Calculated properties

K2GeAs2 (space group Ibam), gap: own, wavelength: 1310, height: 262 by MPB, on r²SCAN => least pitch of two waveguides at 1310 nm 1104 nm
KLaSe2 (space group R-3m) by MPB, on r²SCAN with the gap of HSE06 => least pitch of two waveguides at 1310 nm 1642 nm
Ba2Cu2S3 (space group C2/m) by MPB, on r²SCAN with the gap of HSE06 => least pitch of two waveguides at 1310 nm 1433 nm
KScSe2 (space group R-3m) by MPB, on r²SCAN with the gap of HSE06 => least pitch of two waveguides at 1310 nm 1445 nm